[rev-vdW-DF2] TiBr3 [Fddd] (remark: the magnetic order is undecided): largest atom-resolved magnetic moment = 0.81 μB, magnetization = 0.11 T, unsigned degree of spin polarisation at E_F = 100 %, energy advantage of parallel spin alignment over the best alternative arrangement = 1 meV per magnetic atom
[r2SCAN+rVV10] AcSi2 [I41/amd], (105)-oriented surface: surface formation energy = 0.89 J/m2
[PBEsol] HfZr2Ge [P42/n], (101)-oriented surface: surface formation energy = 1.95 J/m2
[r2SCAN] Co2OsGe4Te2 [Pc]: D_calc = 8.61 g/cm³, cohesive energy per atom = 4.19 eV per atom, DOS at the Fermi level = 0.04 per eV per atom
[r2SCAN] ZnIn2TiO6 [R3]: net magnetization = 0.00 μB per atom
[r2SCAN+rVV10] Ta3O6N [Cc]: elastic shear modulus = 70 GPa, Young's modulus of elasticity = 186 GPa
[r2SCAN+rVV10] MgZn2BeTe4 [I-4]: D_calc = 5.03 g/cm³, E_hull (compound itself excluded from the hull) = 28 meV/atom, cohesive energy per atom = 3.00 eV per atom
[HSE06] Co2Cr3O12 [R-3]: theoretical band gap = 3.17 eV
[r2SCAN+U] V2MoO8 [P21/m]: elastic shear modulus = 28 GPa, Young's modulus of elasticity = 71 GPa
[HSE06 with spin-orbit coupling where it matters, at 300 K] Ag3PTe4 [Pmn21]: valence-band DOS effective mass m_d* from HSE06 = 0.29 m_0
[r2SCAN] L21 Fe2ZrSi, (311)-oriented surface, without spin polarization: surface formation energy = 2.69 J/m2
[r2SCAN+rVV10] Cu3Al5As2Se6 [I213]: K_0 = 75 GPa
[r2SCAN] YFe3 [R-3m], (10-11)-oriented surface: vacuum work function = 3.05 eV
[r2SCAN] Cs3RbTlAl3S8 [P-1]: mean atomic volume = 29.1 Å³/atom
[r2SCAN] LiTaO3 [Pnma], (101) surface: surface formation energy = 0.87 J/m2
[r2SCAN] ZnPt3O6 [Cmmm]: K_0 = 221 GPa